Simulation summary

formula, space group, theory, remark, alloy formation enthalpy from the R3m parent compounds Mg3Zn2STe4 and Mg3Hg2STe4 [meV atom⁻¹]
Mg3ZnHgSTe4, Cm, LDA, doubtful: it includes the strain energy of another functional's geometry, -2.877
Mg6ZnHg3S2Te8, Cm, HSE, doubtful: it includes the strain energy of another functional's geometry, 1.184